Formula  Symmetry  Theory  Volume [Å³ per atom]
Hg3Cd5Se6Te2  R3m, No. 160  r2SCAN  31
LaAlGeN2O2  P3m1  MACE-MPA-0 (machine-learned potential)  15